Simulation summary

When the reaction [C2H3O2]* + Hf(MeCp)2Me(OMe) → Me* + [C2H3O2]Hf(MeCp)2(OMe) (Hf(MeCp)2Me(OMe) = methoxo(methyl)bis(methylcyclopentadienyl)hafnium) at a full inhibitor layer of acetic acid (bound by AcOH + NH2* → C2H3O2* + NH3; 4.3 per nm²), less one molecule per cell, on amorphous Si3N4 with 4.3 NH2 and 4.3 NH per nm² (1.16 nm² cell, gas at 10 Pa) is calculated with transition-state theory on r2SCAN+rVV10 (remark: not checked against measurements; an unconfirmed saddle; its edge-sharing tetrahedra may be unusually reactive; one patch of a glass that a learned potential made; the slab has a lower form; with estimated vibrations), the log10(A / s⁻¹) for the reaction from the adsorbed state at 250 °C is 9.8 and the log10 k_fwd (k_fwd in s⁻¹, adsorbed reactant) at 250 °C is -11.7. When the reaction O-H* + Ru(tmm)(CO)3 → O-Ru(CO)3(tmm·H)* (Ru(tmm)(CO)3 = tricarbonyl(trimethylenemethane)ruthenium) at a full inhibitor layer of (dimethylamino)trimethylsilane (bound by SiMe3(NMe2) + H* → SiC3H9* + C2H7N; 2.5 per nm²), less one molecule per cell, on amorphous HfO₂ with 6.7 OH per 100 Å² of surface (cell footprint 1.19 nm², gas pressure set to 10 Pa) is calculated with transition-state theory on r2SCAN+rVV10 (remark: not checked against measurements; one patch of a glass that a learned potential made; with estimated vibrations), the log10(A / s⁻¹) for the reaction from the adsorbed state at 250 °C is 11.9 and the log10 k_fwd (k_fwd in s⁻¹, adsorbed reactant) at 250 °C is -5.6. When the reaction Ru(chd)(CO)3 → Ru(chd)(CO)2* + CO (Ru(chd)(CO)3 = tricarbonyl(1,3-cyclohexadiene)ruthenium) at a full inhibitor layer of bis(dimethylamino)dimethylsilane (bound by SiMe2(NMe2)2 + H* → SiC4H12N* + C2H7N; 2.1 per nm²) on amorphous SiO₂ with 4.1 OH per 100 Å² of surface (cell footprint 1.45 nm², gas pressure set to 10 Pa) is calculated with transition-state theory on r2SCAN+rVV10 (remark: not checked against measurements; one patch of a glass that a learned potential made; the slab has a lower form; with estimated vibrations), the log10(A / s⁻¹) for the reaction from the adsorbed state at 250 °C is 13.9 and the log10 k_fwd (k_fwd in s⁻¹, adsorbed reactant) at 250 °C is -7.3. We ran transition-state theory on r2SCAN+rVV10 on the reaction Hf(MeCp)2Me(OMe) → Hf(MeCp)2(OMe)* + Me* (Hf(MeCp)2Me(OMe) = methoxo(methyl)bis(methylcyclopentadienyl)hafnium) at a full inhibitor layer of butylphosphonic acid (bound by BuPO3H2 → PC4H10O3* + ½ H2; 5.7 per nm²), less one molecule per cell, on clean ruthenium (0001) surface (cell footprint 1.57 nm², gas pressure set to 10 Pa) (remark: not checked against measurements; a surface atom is drawn up, over an unknown barrier; from a constrained structure, not a true saddle; the reference layer relaxed to a lower form; with estimated vibrations) and found that its log10(A / s⁻¹) for the reaction from the adsorbed state at 250 °C is 10.4 and its log10 k_fwd (k_fwd in s⁻¹, adsorbed reactant) at 250 °C is -61.8.